Simulation summary

* CaC2-type barium dicarbide: diffusion Monte Carlo on cohesion (with LDA's fixed nodes, against r²SCAN) correction by diffusion Monte Carlo to the cohesive energy -0.05 eV per atom
* orthorhombic B$_2$CoNi$_3$ [Fmm2]: DFT (r2SCAN) shear modulus 115 GPa, Young's modulus 302 GPa
* La4B6O15 [I-43d]: hybrid DFT (HSE06) formation energy -2.91 eV per atom
* tetragonal HgLi$_2$Te$_2$ [I$\bar{4}$2d], (110) face: r²SCAN+rVV10 surface energy 0.31 J/m²
* monoclinic scandium orthoarsenate [P2/c]: DD-r²SCANH with spin-orbit coupling excess of the least direct gap over the band gap by DD-r2SCANH 0.47 eV
* trigonal Li$_2$O$_2$V [P$\bar{3}$m1]: r²SCAN+U bulk modulus 123 GPa
* La4Cu3MoO12 [P63/mmc]: r²SCAN+U shear modulus 47 GPa, Young's modulus 123 GPa
* InAlSn3N4 [Pc]: r²SCAN+rVV10 density 6.50 g/cm³, energy above competing phases 83 meV/atom, cohesive energy 4.33 eV/atom, states at Fermi level 0.11 per eV per atom
* monoclinic CsFeMoO$_5$ [P2$_1$]: DFT (r2SCAN) density 3.47 g/cm³, cohesive energy 5.18 eV/atom
* orthorhombic ordered Sn$_{0.5}$Ge$_{0.5}$ [Pmma]: DFT (r2SCAN) net magnetic moment 0.00 μB per atom
* BaCu3PSe5 [P-1]: DFT (r2SCAN) formation energy -0.67 eV per atom
* triclinic As$_4$Hg$_3$I$_2$O$_{12}$ [P$\bar{1}$]: hybrid DFT (HSE06) computed least direct gap 2.16 eV
* orthorhombic CuK$_2$NbSe$_4$ [Fddd]: HSEsol formation energy -1.06 eV per atom
* trigonal N$_6$SnW$_2$Zr [P$\bar{3}$]: r²SCAN+rVV10 formation energy -0.64 eV per atom
* Ta2O2N [C2221]: DFT (r2SCAN) computed band gap 0.94 eV
* orthorhombic Mo$_7$Si$_3$ [Pmc2$_1$]: DFT (r2SCAN) volume 14.5 Å³ per atom